Calculated properties

## zinc blende BP (F-43m), interstitial aluminum, q = +3, n_def = 1 × 10²⁰ cm⁻³, no scattering by free carriers
HSE06 (partly with r2SCAN force constants) + T-matrix and Boltzmann transport results
remark: the same calculation in r2SCAN missed its lab check on dopants that give free carriers; from a small supercell, whose images affect the defect strongly
average phonon-defect relaxation rate 1/τ at 1.5 THz, force-constant change only: 0.015 ns⁻¹
average phonon-defect relaxation rate 1/τ at 2 THz, force-constant change only: 0.048 ns⁻¹
average phonon-defect relaxation rate 1/τ at 3 THz, force-constant change only: 0.27 ns⁻¹
average phonon-defect relaxation rate 1/τ at 4 THz, force-constant change only: 0.99 ns⁻¹
average phonon-defect relaxation rate 1/τ at 6 THz, force-constant change only: 8.8 ns⁻¹
average phonon-defect relaxation rate 1/τ at 8 THz, force-constant change only: 61 ns⁻¹

## zinc blende InP (F-43m), fluorine atom occupying a phosphorus lattice site, 1×10²⁰ cm⁻³ neutral defects, fluorine relaxed off-site into a vacancy–interstitial-like configuration
r2SCAN + T-matrix and Boltzmann transport results
remark: this method missed its lab check; rough, as an atom is too loosely held to be harmonic
average phonon-defect relaxation rate 1/τ at 0.5 THz, force-constant change only: 0.39 ns⁻¹
average phonon-defect relaxation rate 1/τ at 1 THz, force-constant change only: 22 ns⁻¹
average phonon-defect relaxation rate 1/τ at 1.5 THz, force-constant change only: 75 ns⁻¹
average phonon-defect relaxation rate 1/τ at 2 THz, force-constant change only: 63 ns⁻¹
average phonon-defect relaxation rate 1/τ at 3 THz, force-constant change only: 100 ns⁻¹